Formula	System	Functional	Remark	Thermodynamic transition level ε(-1/-2) relative to the valence band maximum of amorphous InGaZnO4 [eV]	EC − Et (-1/-2, a-InGaZnO4) [eV]	Thermodynamic transition level ε(-1/-2) relative to the valence band maximum of amorphous SiO2 [eV]	EC − Et (-1/-2, a-SiO2) [eV]
extra O atom at an interstitial site near the amorphous SiO2/amorphous InGaZnO4 interface	a-InGaZnO4, 4.7 Å from interface 1, neighbours 1 Ga + 1 In + 1 O at q = +2, 2 Ga + 2 In at q = -2	HSE06	one site in one model; a metastable level; includes a wider rearrangement of the stack; not converged with the cell's size; this method missed its lab check	1.31	1.32	1.66	5.81